Formula & Case & Method & Remark & Intensity-weighted mean harmonic frequency [1/cm] & Harmonic wavenumber ν̃ of the deuterated analogue (D instead of H) [1/cm] \\
\hline
α-cristobalite SiO2(101) with 4.9 single silanols per nm² & band of the O-H stretch of weakly hydrogen-bonded OH bonded to Si (the higher in wavenumber of 2 such; 2 modes per cell) at the reacting site before the step O-H* + SiMe3(NEt2) → O-SiMe2(NEt2)* + CH4, 1.6 nm² cell & r²SCAN+rVV10 & such values missed their lab check in r2SCAN+rVV10 & 3773 & 2748 \\